First-principles data

At the ωB97X-D3(BJ) level, the TS for gas-phase activation of CH3OH by RhH(CO)3 via oxidative addition to form RhH2(CH3O)(CO)3 (singlet path) shows a breaking oxygen–hydrogen bond distance of 1.48 Å, an O-H Mayer bond order (breaking bond) of 0.27, an interatomic distance R(Rh-O) of the incipient bond of 2.10 Å, a Mayer bond order between the bond-forming Rh and O atoms of 0.52, an interatomic distance R(Rh-H) of the incipient bond of 1.59 Å and a Mayer bond order between the bond-forming Rh and H atoms of 0.63.